r2SCAN run on La₆PtSe₅ (C2/m, No. 12), zirconium on the lanthanum site (site 1 of 2), 1 out of 18 finished: density of states within about 0.4 eV of the Fermi energy = 0.587 states/eV per atom
LDA run on Ta₃AsP₂ (P6̄m2, No. 187), bismuth on the phosphorus site, 1 out of 8 finished: density of states within about 0.4 eV of the Fermi energy = 0.234 states/eV per atom